1. hexagonal O3PtRa [P63mc, no. 186]: r2SCAN meta-GGA nearest neighbours (Pt–O) 2.03 Å, nearest neighbours (Ra–O) 2.86 Å
2. monoclinic H3LaPd2 [Cc, no. 9]: r2SCAN meta-GGA hole mass (at 17° from c) 0.89 m_e, hole mass (along b) 1.1 m_e, hole mass (at 17° from the normal to the bc plane) 1.8 m_e